Calculated properties

| formula | case | theory | remark | result |
|---|---|---|---|---|
| Ge-doped InGaZnO4 (R3m, 25% of Zn sites substituted, 3.1×10²¹ cm⁻³) | crystal with Ga and Zn in separate layers, periodic array of neutral dopants, at the undoped r2SCAN lattice, no spin-orbit coupling | LAK on r2SCAN geometries | the same calculation in HSE06 missed its lab check | m*_opt ∥ c (undoped host, rigid bands, same n) 1.04 m₀; conductivity effective mass perpendicular to c (pristine host, rigid-band model, same electron density) 0.694 m₀ |
| 2H-MoS2 (P63/mmc) with As on 6.25% of the S sites (2.3×10²¹ cm⁻³) | bulk layered crystal, periodic array of neutral dopants, at the undoped r2SCAN+rVV10 lattice, no spin-orbit coupling | r2SCAN on r2SCAN+rVV10 geometries | the same calculation in HSE06 missed its lab check | c-axis optical mass m*_opt (undoped host, rigid bands, same hole concentration) 1.17 m₀; optical mass for E ⊥ c in the rigid-band model of the undoped crystal at matched hole density 0.885 m₀ |
| 2H-MoSe2:Nb (P63/mmc, [Nb] = 3.2×10²⁰ cm⁻³, 2% of Mo sites) | bulk layered crystal, periodic array of neutral dopants, at the undoped r2SCAN+rVV10 lattice, no spin-orbit coupling | r2SCAN on r2SCAN+rVV10 geometries | the same calculation in HSE06 missed its lab check | c-axis optical mass m*_opt (undoped host, rigid bands, same hole concentration) 1.24 m₀; optical mass for E ⊥ c in the rigid-band model of the undoped crystal at matched hole density 0.864 m₀ |
| rhombohedral (R3m) InGaZnO4 in which 6.25% of the Ga is replaced by Zr ([Zr] = 7.7×10²⁰ cm⁻³) | crystal with Ga and Zn in separate layers, periodic array of neutral dopants, at the undoped r2SCAN lattice, no spin-orbit coupling | r2SCAN | the same calculation in HSE06 missed its lab check | m*_opt ∥ c (undoped host, rigid bands, same n) 0.395 m₀; conductivity effective mass perpendicular to c (pristine host, rigid-band model, same electron density) 0.389 m₀ |